Simulation summary

compound & space group & system & theory & remark & electron affinity [eV] & experiment \\
\hline
m-HfO2 & - & (0 0 1) surface, 13.1 Å thin film & DFT (r2SCAN) & - & 3.09 & HfO2 (phase not stated): electron affinity 2.7 eV \\
rock-salt SrS & Fm-3m & (110) surface, 16.9 Å film & SCAN & - & 1.80 & - \\
rock-salt ZnO & - & (0 0 1) surface, 10.7 Å thin film & HSE06@PBE & - & 3.97 & ZnO (P63mc): electron affinity 4.5 eV \\
BiSbSeTe2 & Cm, monoclinic & (0 1 0) surface, 8.5 Å thin film & DFT (PBE) & - & 4.08 & - \\
CuPt-ordered InGaAs2 & R3m, rhombohedral & (11-20) surface, 8.3 Å thin film & DFT (PBEsol) & - & 3.95 & - \\
PbBr2 & R-3m, rhombohedral & sheet, layer count 1 & hybrid DFT (HSE06) & - & 4.00 & - \\
orthorhombic FeS2 & - & (0 1 0) surface, 8.1 Å thin film & hybrid DFT (HSE06) & doubtful & 4.50 & - \\
MgZnSSe & P3m1, trigonal & (11-20) surface, 8.1 Å thin film & DFT (PBE) & - & 3.54 & - \\